## CuCaO2 in P4/mmm
HSE06 hybrid DFT results
calculated band gap: 2.37 eV
experiment: band gap 1.5 eV